Simulation summary

Task: estimate the WC result for Co₄CuAg₃ in P6̄m2, no. 187 (remark: doubtful: it includes the strain energy of another functional's geometry).
Answer: enthalpy of mixing ΔH_mix from the P6̄m2 end members CoAg and CoCu 23.27 meV atom⁻¹